Simulation summary

PBE0-D3(BJ)//ωB97X-D3(BJ) predicts that the gas-phase ion-pair formation e⁻ + Si(iPr)3 → Si(iPr)2⁻ + iPr⁺ + e⁻ (remark: not checked against measurements) has a thermodynamic threshold energy at 0 K of 8.99 eV.
B2GP-PLYP-D3(BJ)//ωB97X-D3(BJ) gives the gas-phase dissociative ionization e⁻ + TeHMe → TeMe⁺ + H + 2 e⁻ (remark: not checked against measurements) a thermodynamic threshold energy at 0 K of 10.89 eV.
B2GP-PLYP-D3(BJ)//ωB97X-D3(BJ) gives the gas-phase dissociative ionization e⁻ + B(O)Me → BO⁺ + CH3 + 2 e⁻ (remark: not checked against measurements) a thermodynamic threshold energy at 0 K of 17.89 eV.
ωB97M-V//ωB97X-D3(BJ) gives ion-pair production in the gas phase (e + TaHCl3 → TaCl3⁺ + H⁻ + e) (remark: not checked against measurements) a thermodynamic threshold energy at 0 K of 9.72 eV.
B2GP-PLYP-D3(BJ)//ωB97X-D3(BJ) predicts that the gas-phase dissociative electron attachment e⁻ + InMe(O2CH) → In(O2CH) + CH3⁻ (remark: not checked against measurements) has a thermodynamic threshold energy at 0 K of 0.66 eV.
B2GP-PLYP-D3(BJ)//ωB97X-D3(BJ) predicts that the gas-phase dissociative ionization e⁻ + MoO2EtCl → MoO2Et + Cl⁺ + 2 e⁻ (remark: not checked against measurements) has a thermodynamic threshold energy at 0 K of 17.35 eV.
ωB97M-V//ωB97X-D3(BJ) gives dissociative ionization of gaseous Ti(SH)3 by electron impact to give Ti(SH)2 + SH⁺ + 2 e⁻ (remark: not checked against measurements) a thermodynamic threshold energy at 0 K of 13.66 eV.
CCSD(T)//ωB97X-D3(BJ) predicts that ion-pair production in the gas phase (e + IrHF → IrF⁺ + H⁻ + e) (remark: not checked against measurements; a ground state's spin is unsure) has a thermodynamic threshold energy at 0 K of 11.59 eV.